Computed values

reaction Ru(Me-amd)* → Ru* + Me-amd* on Ru(0001), Me-amd: N,N'-dimethylacetamidinate
functional: rev-vdW-DF2
Ru-N distance in the transition state (breaking bond): 2.30 Å
magnitude of the transition state's imaginary frequency (rigid slab): 20 cm-1
net Bader charge on the adsorbate in the transition state: -0.30 e
zero-point correction to the forward barrier: -0.01 eV

monoclinic hafnium oxide, (Mg_Hf + H_i) complex, charge 0, spin 1/2, about C1 symmetry, nucleus: Hf with 7 O at 2.04 to 2.27 Å, 2.1 Å from the atom with the most spin
functional: DFT-HSE06
remark: this charge is never the stable one
net spin on the atom (in its Voronoi cell): -0.008 electrons
net p spin on the atom (in its PAW sphere): -0.001 electrons
net d spin on the atom (in its PAW sphere): -0.009 electrons